Q: What does LAK on r²SCAN geometries give for an In atom (bonded to 5 O at 2.01 to 2.21 Å) in a-InGaZnO4 (low density, 5.53 g/cc) (undefected host, quenched structure no. 7) (remark: such values missed their lab check, which had only other elements; a learned potential made the glass)?
A: The quadrupole coupling C_Q of ¹¹⁵In is 95 MHz.

Q: What does transition-state theory on r²SCAN+rVV10 give for tetrakis(dimethylamido)hafnium adsorbed on a full inhibitor layer of 1,2,4-triazole (bound by triazole + OH* → C2H2N3* + H2O; 3.4 per nm²), less one molecule per cell, on OH-terminated amorphous SiO2 (4.1 OH nm⁻²) (1.45 nm² surface unit cell) (remark: not checked against measurements; one patch of a glass that a learned potential made; the slab has a lower form; with estimated vibrations)?
A: The Arrhenius activation energy of molecular desorption (250 °C) is 1.09 eV, the log10 of the prefactor of molecular desorption in s⁻¹ (250 °C) is 22.3, the log10 of the rate constant of molecular desorption in s⁻¹ (150 °C) is 9.3 and the log10 of the rate constant of molecular desorption in s⁻¹ (250 °C) is 11.8.

Q: What does r²SCAN+rVV10 give for a freestanding (001)-oriented nonpolar Pbcn HfO2 thin film with a thickness of 5 cation layers (indexing cell: 4.9 × 5.7 × 5.2 Å, adsorbates: none) (remark: the same calculation in HSE06 missed its lab check; the k-mesh can miss a band edge)?
A: The ionisation energy (from the bulk band edge, mean of both faces) is 7.67 eV.